At the rev-vdW-DF2//r2SCAN+rVV10 level, the reaction O-Sn(NMe2)3* + H2O → O-Sn(NMe2)2(OH)* + HNMe2 (co-reactant's ligand exchange; following O-H* + Sn(NMe2)4 → O-Sn(NMe2)3* + HNMe2; the grafted Sn is bonded to one O and one OH of the surface) on hydroxylated rutile SnO2(110), with 4.7 terminal OH and 4.7 bridging OH per nm² (1.29 nm² cell) (remark: not checked against measurements; other bonds change too; sensitive to the slab's thickness) shows a reaction energy after desorption of the gaseous product, relative to the separated reactants of -0.84 eV. At the harmonic transition-state theory on rev-vdW-DF2 level, decomposition of surface-bound CH$_{3}$CH$_{2}$CH to CH$_{3}$CH$_{2}$C* and H* on Ru/Si-terminated CsCl-type RuSi (110) (remark: this method missed its lab check on barriers) shows a log10 k$_{f}$(200 °C) in s⁻¹ of 11.7, a log10 k$_{f}$(300 °C) in s⁻¹ of 11.9, a log10 k$_{f}$(400 °C) in s⁻¹ of 12.1 and a log10(k$_{rev}$/s⁻¹) at 300 °C, per site at unit coverages of 9.7. At the BEEF-vdW on rescaled rev-vdW-DF2 geometries level, one P-for-Si substitution 1.5 Å deep in CoSi$_{2}$(111) with Si termination (remark: the same calculation in rev-vdW-DF2 missed its lab check on pure metals; the thin clean slab is slightly more stable with its upper planes slid) shows a formation energy of substitutional P at the Si site relative to PH$_{3}$(g) − 3/2 H$_{2}$(g) and Si(s) of -0.09 eV and an impurity segregation energy, E(this site) − E(same site type 6.1 Å deep) of -0.04 eV. At the RPBE-D3//r2SCAN+rVV10 level, hydroxylated β-Ga$_{2}$O$_{3}$(010) (5.8 terminal + 5.8 bridging OH per nm²) with adsorbed CO (adsorbed as the whole molecule, 0.73 per square nanometre) (remark: not checked against measurements) shows an adsorption energy, defined as E(adsorbate/surface) − E(surface) − E(free adsorbate) of -0.17 eV. At the ωB97M-V/SMD//B3LYP-D4 level, the cleavage of the Si–Cl bond in Si(SiH$_{3}$)$_{3}$–Cl (a cluster model of halogen-etched silicon) by HF in aqueous solution (extra explicit waters: 3, etchant: 1 M, mechanism: associative) (remark: this method missed its lab check) shows a ΔG of the reactant complex vs. separated reactants (25 °C) of 25.2 kJ mol⁻¹, a relative Gibbs energy of TS1 (Si-F formation, 25 °C, separated reactants taken as zero) of 29.2 kJ mol⁻¹, a relative Gibbs energy of the intermediate adduct (25 °C, separated reactants taken as zero) of 16.0 kJ mol⁻¹ and a ΔG$_{PC}$ relative to isolated reactants (T = 25 °C) of -5.1 kJ mol⁻¹. At the r2SCAN+rVV10 level, Hf$_{0.5}$Zr$_{0.5}$O$_{2}$:Sn (non-polar orthorhombic, Pbcn) with Sn at 6.25% of cation sites and 3.12% uncompensated vacancies on the O sites (σ = 0, single SQS configuration, Hf$_{15}$Zr$_{15}$Sn$_{2}$O$_{62}$) (remark: not checked against measurements) shows an energy difference from the polar Pca2_1 phase, E − E(Pca2_1) of 112.5 meV per formula unit. According to r2SCAN+rVV10, the reaction O-SiMe3* + O3 → O-SiMe2(CH2-OOOH)* (oxidant's insertion; following O-H* + SiMe3(NMe2) → O-SiMe3* + HNMe2; the grafted Si is bonded to one O of the surface) on hydroxylated (101) surface of α-cristobalite SiO$_{2}$, 4.9 OH nm⁻², all single silanols (1.63 nm² supercell) has a C–O distance for the bond formed in the reaction, in the product of 1.42 angstrom and a H–O distance for the bond formed in the reaction, in the product of 0.97 angstrom. At the r2SCAN+rVV10 level, HfO$_{2}$ in the tetragonal P42/nmc phase with 3.12% barium and 6.25% niobium substitution on the cation sublattice (σ = 0, single SQS configuration, Hf$_{29}$Nb$_{2}$BaO$_{64}$) (remark: not checked against measurements; the tetragonal cell is distorted, and is tetragonal only on average) shows a polycrystalline bulk modulus in the Hill approximation of 227 GPa and a G$_{H}$ of 73 GPa. According to ωB97X-D3(BJ), gaseous SnF4(C2H4)⁺ (doublet, in loosely held pieces, cation of: (ethylene)tetrafluorotin) has a vibrational zero-point energy of 1.630 eV. At the ωB97M-V//ωB97X-D3(BJ) level, the reactant complex (RC) for MoO$_{2}$Br$_{2}$ + Si(NH$_{2}$)$_{3}$ → MoO$_{2}$Br + SiBr(NH$_{2}$)$_{3}$ in the gas phase (doublet; second reactant: a molecular model of a K centre, which is a threefold Si with an unpaired electron; surface modeled: silicon nitride) (remark: not checked against measurements) shows a H − H(separated reactants) at 298 K of -99.4 kJ mol⁻¹. At the r2SCAN-D4//ωB97X-D3(BJ) level, the gas-phase electron-impact dissociative ionization InCl$_{2}$I + e⁻ → Cl⁺ + InClI + 2e⁻ (remark: not checked against measurements) shows a 0 K thermochemical threshold energy of 16.60 eV. At the binary-encounter-Bethe (BEB) theory on Hartree-Fock orbitals with an ωB97M-V threshold level, gaseous NbCl5 (name: niobium pentachloride) (remark: not checked against measurements; Hartree-Fock's electronic state may differ from DFT's) shows a Maxwellian electron-impact ionization rate coefficient at T$_{e}$ = 2 eV of 2.3e-16 m³/s, a Maxwellian electron-impact ionization rate coefficient at T$_{e}$ = 3 eV of 2.5e-15 m³/s, a Maxwellian electron-impact ionization rate coefficient at T$_{e}$ = 5 eV of 2e-14 m³/s and a Maxwellian electron-impact ionization rate coefficient at T$_{e}$ = 10 eV of 1.2e-13 m³/s. At the r2SCAN level, an O atom (bonded to 4 In; 2.89 Å from the defect) at an O vacancy holding one H (charge -1; as H on metal; the missing O was bonded to 4 In; nearest metals In at 2.2 Å, In at 2.2 Å, In at 2.2 Å, In at 2.3 Å and In at 3.6 Å) in amorphous phase of In-Ga-Zn-O with 10:1:1 cation stoichiometry (remark: not checked against measurements; a learned potential made the glass; it may ionize in a larger cell; metals trap two of the electrons, and in HSE06 such forms are almost never as stable as charge +1; without the cell's charged background, about 0.2 eV higher per unit of positive charge; with the core hole its sign may differ) shows an initial-state O 1s binding energy relative to the average for oxygen in the defect-free film of 0.46 eV and an O 1s binding energy shift without final-state effects, relative to the same atom in the absence of the defect of 0.06 eV. According to r2SCAN with HSE06 band edges, tungsten replacing germanium in GeSi$_{3}$ (P-4m2) (ordered alloy, under the most favorable growth conditions for the defect, Δμ_W = -0.93 eV and Δμ_Ge = 0 eV relative to the elemental phases) (remark: the defect may not keep this charge in a larger cell; not checked against measurements) has an E$_{form}$ at the VBM (q = -2) of 6.60 eV. According to r2SCAN, P at the Σ5 (210)[001] symmetric tilt grain boundary in fcc Ir (substituting on the most open Ir site, one solute atom per 0.83 nm²) (remark: this method missed its lab check) has an impurity segregation energy with respect to the substitutional position in bulk Ir (negative = attractive) of -0.81 eV. According to r2SCAN, an ordered alloy with phosphorus at a site fraction x = 1/4 on the arsenic sublattice of GaAs (F-43m) (neutral Ga$_{4}$As$_{3}$P supercell, space group P-43m, (111)[11-2] shear, all other stress components relaxed) has an energy increase ΔE relative to the unsheared crystal at 21% shear strain of 100.3 meV atom⁻¹, an energy increase ΔE relative to the unsheared crystal at 24.5% shear strain of 130.6 meV atom⁻¹, an energy increase ΔE relative to the unsheared crystal at 28% shear strain of 162.8 meV atom⁻¹, an energy increase ΔE relative to the unsheared crystal at 31.5% shear strain of 196.4 meV atom⁻¹, an energy increase ΔE relative to the unsheared crystal at 35% shear strain of 230.1 meV atom⁻¹ and an energy increase ΔE relative to the unsheared crystal at 38.5% shear strain of 263.7 meV atom⁻¹. According to HISS, near-interface C_Si in SiO$_{2}$/4H-SiC (polar faces) (d = 0.8 Å into 4H-SiC, interface 1: SiO$_{2}$/Si-face 4H-SiC(0001)) (remark: one site in one model; a metastable level in HSE06; the same calculation in HSE06 missed its lab check) has a thermodynamic transition level ε(0/-1) relative to the 4H-SiC valence band maximum of 3.42 eV and a thermodynamic transition level ε(-1/-2) relative to the 4H-SiC valence band maximum of 3.49 eV. According to ωB97M-V//r2SCAN+rVV10, atomic F adsorbed on hydroxylated α-Al2O3(1-102), with 4.1 terminal OH and 4.1 bridging OH per nm² (coverage 0.82 per nm²) (remark: not checked against measurements; a bond of the surface opens) has an adsorption energy, defined as E(adsorbate/surface) − E(surface) − E(free adsorbate) of -2.91 eV and an E$_{ad}$ referenced to 0.5 F$_{2}$ of -2.09 eV. At the r2SCAN+rVV10 level, (dimethylamino)dimethyl(octyl)silane adsorbed on bare Mo(110) (1.54 nm² cell) (remark: crowded by its periodic images) shows a μ$_{cell}$(after adsorption) − μ$_{cell}$(before adsorption), positive for the positive end outward of 1.09 e Å, a Φ(with adsorbate) − Φ(without adsorbate) of -1.30 eV, a zero-point energy (ZPE) contribution to the adsorption energy of -0.09 eV and a harmonic-limit adsorption entropy at 250 °C, 1 bar of -249 J/(mol K). At the rev-vdW-DF2 level, the reaction CHCCHCHC* → CHCCH* + CHC* on Cu(111) shows a transition-state C–C bond length for the bond being broken of 2.14 angstrom, a magnitude of the imaginary vibrational wavenumber at the saddle point, slab kept rigid of 337 cm-1, a Bader charge on the adsorbate in the transition state (net) of -1.09 e and a ZPE correction to the forward barrier of -0.12 eV. At the RPBE on rescaled r2SCAN geometries level, a free-standing [10-10] NW (diameter 0.45 nm) of NbSi$_{2}$ (P6$_{2}$22) (9 atoms per unit cell, composition Nb$_{3}$Si$_{6}$, T = 300 K, transport along the wire axis) (remark: not checked against measurements; partly reconstructed from the ideal cut) shows a ballistic conductance for a Fermi level shift of -0.2 eV of 1.92 G₀, a ballistic conductance for a Fermi level shift of -0.1 eV of 2.34 G₀, a ballistic conductance for a Fermi level shift of +0.1 eV of 1.15 G₀ and a ballistic conductance for a Fermi level shift of +0.2 eV of 1.99 G₀. According to ωB97M-V without VV10//ωB97X-D3(BJ), gaseous SbF2 (name: antimony difluoride) (remark: not checked against measurements) has a mean static electronic polarisability of 5.80 Å^3. According to transition-state theory on r2SCAN+rVV10, tetrakis(dimethylamido)hafnium adsorbed on hydroxylated m-HfO$_{2}$(-111) (2.3 terminal OH/nm², 2.3 bridging OH/nm²) (surface cell area 1.31 nm²) (remark: not checked against measurements) has an Arrhenius activation energy of molecular desorption at 250 °C of 2.95 eV, a log10 of the prefactor of molecular desorption in s⁻¹ at 250 °C of 25.3, a log10[k$_{des}$,mol (s⁻¹)] at 150 °C of -9.8, a log10[k$_{des}$,mol (s⁻¹)] at 250 °C of -3.1, a log10[k$_{des}$,mol (s⁻¹)] at 350 °C of 1.5 and a log10[k$_{des}$,mol (s⁻¹)] at 450 °C of 4.7. According to RPBE, Mg at the Σ11 (113)[1-10] symmetric tilt grain boundary in fcc Rh (one solute atom per 0.84 nm²) (remark: only its sign in r2SCAN was checked against measurements) has a Rice-Wang change in work of separation per solute atom, solute left in its as-cleaved position (negative if embrittling) of -0.47 eV. At the PBEsol level, a silicon self-interstitial in IrSi (Pnma) (remark: the same calculation in r2SCAN missed its lab check on diffusion in compounds; the perfect crystal would probably distort at 0 K; a lower path may exist; the crystal distorts easily, so it may depend on the cell; may not be converged with the cell's size) shows an activation energy for diffusion along a (formation + migration), stoichiometric crystal at 300 °C of 4.27 eV. At the PBEsol on r2SCAN geometries level, aluminum replacing nitrogen in Ta$_{2}$N (P-31m) (most stable of the symmetry-inequivalent sites, chemical-potential limits from the pure elements or the onset of spontaneous vacancies, other compounds neglected) (remark: not checked against measurements) shows a dissolution energy of Al from bulk Al (Ta-rich) of 4.38 eV and a dissolution energy of Al from bulk Al (N-rich) of 7.55 eV. According to a collision-limit estimate on ωB97M(2)//PBE0-D3(BJ), the gas-phase reaction YPh3 → YPh2 + Ph (remark: not checked against measurements) has a log10 k$_{∞}$ (s⁻¹), upper bound, 200 °C of -17.8, a log10 k$_{∞}$ (s⁻¹), upper bound, 300 °C of -11.3 and a log10 k$_{∞}$ (s⁻¹), upper bound, 400 °C of -6.8. According to scalar-relativistic r2SCAN, a two-atom system of uncharged S and Ge in free space (lowest electronic state found, relative to the separated-atom limit) (remark: not checked against measurements) has an interaction energy ΔE$_{int}$ at 0.5 Å of 1011.3 eV, an interaction energy ΔE$_{int}$ at 0.6 Å of 559.4 eV, an interaction energy ΔE$_{int}$ at 0.7 Å of 316.7 eV, an interaction energy ΔE$_{int}$ at 0.8 Å of 190.5 eV, an interaction energy ΔE$_{int}$ at 0.9 Å of 120.3 eV and an interaction energy ΔE$_{int}$ at 1 Å of 77.78 eV. At the B3LYP-D4/C-PCM level, the first intermediate in the aqueous cleavage of the Si-O bond of Si(OH)2-O in the ring Si(OH)2O(Si(OH)2O)3 (a cluster model of SiO2) by water (3 further explicit waters, in pure water, associative path; at this point: adduct) shows an interatomic distance r(Si-O) for the bond to the departing group of 1.736 angstrom. According to r2SCAN, an O vacancy with two H inside, in amorphous InGaO (cation ratio In:Ga = 1:1) (remark: a learned potential made the glass; not checked against measurements) has a site-to-site spread (one standard deviation) of the lowest elementary-hop barrier from two metal-coordinated H to one metal-coordinated H plus a hydroxyl in the 0 charge state of 0.13 eV and a σ(E$_{a}$,min) over sites for a single metal-to-metal H hop, q = 0 of 0.51 eV. According to PBEsol, Si-doped polar orthorhombic (Pca2_1) Hf$_{0.5}$Zr$_{0.5}$O$_{2}$ with Si on 3.12% of the cation sites and uncompensated vacancies on 1.56% of the O sites (σ = 0, single SQS configuration, Zr$_{16}$Hf$_{15}$SiO$_{63}$) (remark: not checked against measurements) has a polycrystalline bulk modulus in the Hill approximation of 195 GPa and a G$_{H}$ of 101 GPa. At the r2SCAN+rVV10 level, HfCp(NMe2)3 adsorbed on bare monoclinic ZrO2(-111) (adsorbed as the whole molecule, 0.75 per square nanometre) (remark: not checked against measurements) shows an adsorption energy, defined as E(adsorbate/surface) − E(surface) − E(free adsorbate) of -2.69 eV.